Computed values

vdW-DF-cx gives Be3CuSe2Te2 (C2) (remark: doubtful: it includes the strain energy of another functional's geometry) an energy of mixing from Be2SeTe and Cu2SeTe in the I-42d structure of 44.16 meV/atom.